compound, space group, system, functional, remark, result
niobium nitride (Nb₂N), P3̄1m, "Sn_N defect, energetically preferred site among the inequivalent ones", PBEsol on r2SCAN geometries, not checked against measurements, solution energy (against bulk Sn and N2) 9.34 eV
amorphous phase of In-Ga-Zn-O with 3:1:2 cation stoichiometry, -, "O atom (bonded to 3 In and 1 Zn; 3.77 Å from the defect) at interstitial H (charge +1; as a hydroxyl; nearest metals Zn at 2.4 Å, Zn at 2.5 Å, Zn at 2.7 Å, Zn at 2.8 Å and Ga at 3.1 Å)", HSE06 on r2SCAN geometries, such values missed their lab check; a learned potential made the glass, quadrupole coupling C_Q of ¹⁷O -2.69 MHz
alpha-Al2O3, R-3c, "Zr on Al's site next to Zr on Al's site, charge -1, spin 1/2, about Ci symmetry, nucleus: O with 2 Al at 1.74 to 1.83 Å and 2 Zr at 2.09 to 2.12 Å, 2.09 Å from the atom with the most spin, mean of 2 alike", PBEsol on HSE06 geometries, -, isotropic ¹⁷O hyperfine coupling a 3.17 MHz; axial ¹⁷O hyperfine coupling b (A∥ = a + 2b) -3.71 MHz; quadrupole coupling eQVzz/h of ¹⁷O -2.16 MHz; net spin on the atom (in its Voronoi cell) 0.047 electrons
wurtzite AlN, P6₃mc, "C_N-Ca_Al pair, charge +1, spin 1/2, about Cs symmetry, nucleus: Ca with 3 N at 2.17 to 2.23 Å and 1 C at 2.31 Å, part of the defect, 2.23 Å from the atom with the most spin", HSE06, this charge is never the stable one, net spin on the atom (in its Voronoi cell) 0.048 electrons; net s spin on the atom (in its PAW sphere) 0.005 electrons; net p spin on the atom (in its PAW sphere) 0.013 electrons; net d spin on the atom (in its PAW sphere) 0.033 electrons
SiH2I2 adsorbed on Ni/Si-terminated NiSi(111) precovered with 0.6 iPr-dad per nm², -, "1.54 nm² cell, iPr-dad: 1,4-diisopropyl-1,4-diazabutadiene", rev-vdW-DF2, an adsorbed state may be short-lived, net Bader charge on the adsorbate -0.62 e; work function change on adsorption 0.05 eV; highest harmonic wavenumber of the adsorbate 2158 cm-1
amorphous phase of In-Ga-Zn-O with 2:3:1 cation stoichiometry, -, "O atom (bonded to 1 In, 1 Ga and 1 Zn; 3.58 Å from the defect) at an O vacancy holding two H (charge +2; as one H on metal and a hydroxyl; the missing O was bonded to 1 In and 2 Ga; nearest metals Ga at 1.8 Å, In at 2.2 Å, Ga at 2.5 Å, Ga at 3.4 Å and Ga at 3.8 Å)", r²SCAN, such values missed their lab check; a learned potential made the glass, quadrupole coupling C_Q of ¹⁷O 5.94 MHz; field-gradient asymmetry η 0.32
amorphous HfO₂ with a surface fluorine density of 6.7 nm⁻², -, "C atom (bonded to 3 H and Si; one of 6 alike) of intact adsorbed SiMe3(NHSiMe3), adsorbate coverage of 0.84 per nm²", PBEsol ΔSCF on r2SCAN+rVV10 geometries, "not checked against measurements; one small patch, and a learned potential made the glass; the surface is metastable, as it has a lower form", core-level C 1s binding-energy shift (relative to C bonded to 3 H and Si in gaseous SiMe3(NHSiMe3)) 0.20 eV
zero-bias MIM junction of FE ZrO₂(001) (Pca2_1) with Mo(110) on both sides, -, "8 cation planes thick, bcc Mo strained to fit the film, abrupt single-domain model, polarization counted from cubic fluorite, with 1/2 N added for each outermost cation at its top interface, at the bottom electrode", PBEsol with a finer k-mesh on r2SCAN+rVV10 geometries, the same calculation in r2SCAN+rVV10 missed its lab check; includes any change in the interface's bonding, change in the electron barrier on polarization switching (pointing away from the electrode minus toward it) -0.09 eV
WC, P-6m2, "(01-12) surface, WC-type structure, 16.1 Å slab, relaxed in the 1×1 cell, cut between atomic planes 0.41 Å apart, with C outermost on one side and W on the other", r²SCAN, r2SCAN probably overstates the clean faces' magnetism, work function (on the side cut with C outermost) 4.5 eV; work function (on the side cut with W outermost) 4.3 eV
the gas-phase protolysis IrF6 + (CH3)2NNH2 → Ir(CH3N(CH3)NH)F5 + HF, -, -, transition-state theory with Eckart tunneling on PBE0-D3(BJ)//ωB97X-D3(BJ), "the same calculation in ωB97M-V missed its lab check on rates; in ωB97M-V at 300 °C it's limited by collisions, so only an upper bound; needs a change of spin, so may be far slower; overstated, as the saddle lies below the reactants; strong spin-orbit coupling is left out", "log10 of the rate constant in cm³ molecule⁻¹ s⁻¹ (100 °C, quartet path, high-pressure limit) -9.5; log10 of the rate constant in cm³ molecule⁻¹ s⁻¹ (200 °C, quartet path, high-pressure limit) -9.5; log10 of the rate constant in cm³ molecule⁻¹ s⁻¹ (300 °C, quartet path, high-pressure limit) -9.4; log10 of the rate constant in cm³ molecule⁻¹ s⁻¹ (400 °C, quartet path, high-pressure limit) -9.4"
N_O with added H near the a-Al₂O₃/a-InGaZnO₄ interface, -, 0.2 Å into the a-InGaZnO₄ from interface 1, TASK, one site in one model; a metastable level in HSE06; the passivant doesn't stay bonded at the defect; includes a wider rearrangement of the stack; the same calculation in HSE06 missed its lab check, transition level above valence band of amorphous InGaZnO4 (+2/+1) 1.02 eV
SiC, P63mc, "Cl on C's site at the Si core of the basal 30° Shockley partial, 4H polytype, Burgers vector 1/3⟨1-100⟩, line along ⟨11-20⟩, glide plane (0001), core structure: glide set, with its core atoms paired along the line, one defect per 12.3 Å of line", HSE06 on r2SCAN geometries, the same calculation in r2SCAN missed its lab check in Si, "binding energy to the dislocation (positive if they attract, charge +3) 0.96 eV; binding energy to the dislocation (positive if they attract, charge +2) 1.03 eV; binding energy to the dislocation (positive if they attract, charge +1) 1.50 eV; binding energy to the dislocation (positive if they attract, charge 0) 1.47 eV; binding energy to the dislocation (positive if they attract, charge -1) 1.47 eV"
tetragonal (P42/nmc) HfO2 with N on 3.12% of the anion sites and H on 3.12% of the anion sites, -, "stress-free, Hf32O60N2H2 cell", LDA, not checked against measurements, shortest edge of the pseudocubic cell 5.003 Å; middle edge of the pseudocubic cell 5.003 Å; longest edge of the pseudocubic cell 5.093 Å
magnesium oxide (MgO), Fm3̄m, "Re_Mg defect, charge state +2, 3 unpaired electrons, free-carrier scattering neglected, defect concentration 1 × 10²⁰ cm⁻³", PBEsol (partly with r2SCAN force constants) + T-matrix and Boltzmann transport, the same calculation in r2SCAN missed its lab check on dopants that give free carriers; the defect's scattering is probably a little low; leaves out scattering by the defect's spin or reorientation, lattice thermal conductivity at 300 K (free paths limited by boundaries to 20 nm) 15.9 W/(m K); lattice thermal conductivity at 300 K (free paths limited by boundaries to 100 nm) 23.4 W/(m K); lattice thermal conductivity at 300 K (free paths limited by boundaries to 1000 nm) 29.4 W/(m K)
c-BN, -, "Au hopping between interstitial positions, path: the lowest for long-range travel, charge -1", r²SCAN, not checked against measurements, lowest principal value of the saddle's elastic dipole less the ground state's orientation average (positive if it expands the crystal) -11.6 eV; middle principal value of the saddle's elastic dipole less the ground state's orientation average (positive if it expands the crystal) 5.7 eV; highest principal value of the saddle's elastic dipole less the ground state's orientation average (positive if it expands the crystal) 26.2 eV
diamond cubic Si, Fd-3m, "Au on Si's site next to interstitial Na, net spin 1 μB at charge +1 and 0 μB at charge 0", DD-r2SCAN, "the spin is unsure; from an extrapolated curve; such barriers missed their lab check, and real ones can be far lower", classical capture barrier from the configuration-coordinate curves (hole capture at charge 0) 0.07 eV
the gas-phase protolysis Ni(CH2CHCH2)Cp + CH3CH(CH3)OH → Ni(CH3CH(CH3)O)Cp + CH3CHCH2, -, -, ωB97X-D3(BJ), spin-contaminated, "activation entropy at 298 K and 1 bar (from separated reactants, singlet path) -184.8 J/(mol K); zero-point contribution to the activation enthalpy (from separated reactants, singlet path) -9.0 kJ/mol"
the reaction CH3C(CH3)N* → CH3C(CH2)N* + H* on Al/Cu-terminated θ-CuAl2(101), -, -, optB88-vdW//rev-vdW-DF2, not checked against measurements, reaction energy (each species adsorbed separately) 0.34 eV
amorphous GaZnO_x (Ga/Zn = 1/5), -, "O atom (bonded to 4 Zn at 1.94 to 2.11 Å), quenched sample no. 7, free of defects", r2SCAN with semicore states, "such values missed their lab check; a learned potential made the glass; the sign means little, as η is near 1", quadrupole coupling C_Q of ¹⁷O 2.00 MHz
ordered Hf₀.₅Zr₀.₅O₂, Pc, "F_O-Sc_Hf pair, polar orthorhombic, layer-by-layer Hf/Zr ordering on (001), defect charge -2, O site (nearest neighbors: 2 Zr at 2.04–2.16 Å, 1 Hf at 2.13 Å)", r²SCAN, -, Bader charge of O (one atom 2.1 Å from the defect's centre) -1.34 e; Bader charge of O (one atom 2.2 Å from the defect's centre) -1.34 e; Bader charge of O (mean over 2 atoms 2.3 Å from the defect's centre) -1.33 e; Bader charge of Zr (one atom 2.8 Å from the defect's centre) 2.65 e; Bader charge of O (one atom 2.8 Å from the defect's centre) -1.33 e; Bader charge of O (one atom 3.0 Å from the defect's centre) -1.35 e
a-Si:H with C_H = 10 at.% (simulation cell: H₁₂Si₁₀₈), -, "reaction Si-H + H2S → Si-SH + H2 of one molecule with one Si-H bond, at one 1.5 Å bond picked as typical, with the attacked Si bonded to 1 H and 3 Si, and the leaving H to 1 Si, with the molecule beside it, before it reacts", r2SCAN+rVV10, a learned potential made the glass; other bonds change too, distance from the attacked Si to the leaving H 1.50 Å; distance from the attacked Si to the molecule's S 5.81 Å; distance from the molecule's S to the transferred H 1.36 Å; distance from the leaving H to the transferred H 4.59 Å
Rh-Al compound RhAl, Pm3̄m, "Mo diffusing by the vacancy mechanism, Al-site species + V_Al pair, chemical-potential range cut off by elemental precipitation or spontaneous vacancies, stability against other compounds not imposed", optB86b-vdW on r2SCAN geometries, the same calculation in r2SCAN missed its lab check; diffusion in real samples may be far faster, activation energy of diffusion with equilibrium vacancies (Rh-rich) 2.85 eV; activation energy of diffusion with equilibrium vacancies (Al-rich) 4.58 eV
amorphous InGaO_x (In/Ga = 1/2), -, "O atom (bonded to 3 In and 1 Ga; 3.74 Å from the defect) at interstitial H (charge +1; as a hydroxyl; nearest metals Ga at 2.3 Å, In at 2.7 Å, Ga at 3.1 Å, In at 3.3 Å and Ga at 3.3 Å)", r²SCAN, "not checked against measurements; a learned potential made the glass; without the cell's charged background, about 0.2 eV higher per unit of positive charge; with the core hole its sign may differ", initial-state O 1s binding-energy shift (relative to its element's mean in the defect-free film) 0.28 eV; initial-state O 1s binding-energy shift (relative to the same atom without the defect) 0.28 eV
Hf₀.₅Zr₀.₅O₂-on-SiO₂ dielectric stack on the (001) surface of silicon, -, O atom (bonded to 2 Si at 1.61 to 1.70 Å with an angle of 160°; 1.7 Å from the defect's centre; at the Si/SiO2 interface at the channel's lower face) at a Si dangling bond (backed by two Si and one O) (charge -1; 0.1 Å into the Si from the Si/SiO2 interface at the channel's lower face) in a stack, PBEsol ΔSCF on HSE06 geometries, atoms' shifts narrowly missed their lab check; one small model of the interface, core-level O 1s binding-energy shift (relative to the mean line inside the amorphous SiO2 on the channel's upper face without the defect) -2.07 eV; initial-state part of the O 1s shift (relative to the mean line inside the amorphous SiO2 on the channel's upper face without the defect) -0.82 eV; final-state (screening) part of the O 1s shift (relative to the mean line inside the amorphous SiO2 on the channel's upper face without the defect) -1.25 eV
otherwise hydrogen-covered diamond (110) surface, -, "reaction BH2* → BH* + H* (decomposition of an adsorbed fragment; the group's H moves to a surface C atom that is bonded to its site) at two bonded surface atoms (C-BH2 and bare C), cell area 1.07 nm²", r2SCAN+rVV10, other bonds change too; the surface rearranged as it relaxed, "change in the cell's outward dipole (at the transition state, from the surface before the step) -0.05 e Å"
Ta, Im-3m, "randomly placed Ru atoms on Ta sites, 6.0 per 100 lattice sites", PBEsol, -, typical distance from Ru to the nearest Ru 3.56 Å; typical distance from Ru to the nearest Ta 2.74 Å; typical distance from Ta to the nearest Ta 2.80 Å
magnesium aluminum oxide (MgAl₂O₄), Fd3̄m, "spinel structure, sheared along [1̄1̄2] on (111), with the other stress components free to relax", RPBE, -, true shear stress (at 21% shear strain) 14.9 GPa
attack of H₃PO₄(aq) that breaks the Si–N bond of SiF₃-N(SiH₃)₂ (a cluster representing silicon nitride), -, "plus 4 explicit H2O, etchant conc. 1 M, proceeding associatively", LC-ωPBE-D3(BJ)/SMD//B3LYP-D4, this method missed its lab check, Gibbs energy of the product complex relative to the separated reactants (25 °C) -16.1 kJ/mol
rhombohedral LaAlO₃, R3̄c, "Coᵢ defect, Δμi = 0 for all elements, relative to the elemental phases", rev-vdW-DF2 with HSE06 band edges, a lower state may be missing; not checked against measurements, formation energy with Fermi level in mid gap 4.25 eV; most stable charge with Fermi level in mid gap 1 e
amorphous HfO₂/monolayer MoS₂ stack, -, O atom (bonded to 4 Hf at 2.09 to 2.39 Å; 4.6 Å from the defect's centre; 5.1 Å into the amorphous HfO2 from the other interface) at an O vacancy (charge +2; 4.2 Å into the amorphous HfO2 from the interface) in a stack, r2SCAN ΔSCF on HSE06+D3(BJ) geometries, atoms' shifts narrowly missed their lab check; one small model of the interface, core-level O 1s binding-energy shift (relative to the same atom without the defect) 0.50 eV
insertion TaBr₅(g) + GeH₂(g) → Ta(GeH₂Br)Br₄(g), -, -, ωB97X-D3(BJ), -, Ta-Br distance (reacting bond in the first reactant) 2.46 Å; Ta-Br Mayer bond order (reacting bond in the first reactant) 1.15; Hirshfeld charge on the Ta in the first reactant 0.48 e
nickel silicide (NiSi₂), Fm3̄m, "Oᵢ defect, most favorable position, O surrounded by 2 Si and 1 Ni atoms", r²SCAN, -, shortest O-Si distance 1.67 Å; shortest O-Ni distance 1.90 Å; distance of O from the nearest ideal Si site 1.39 Å